DFT results

| Crystal | Symmetry | Theory | V/N [Å³ per atom] |
|---|---|---|---|
| As2 Ga2 K2 O7 | R$\bar{3}$m, #166 | r2SCAN+rVV10 | 17.3 |
| As3 B1 Ga2 O12 | C2, #5 | DFT-HSE06 | 12.8 |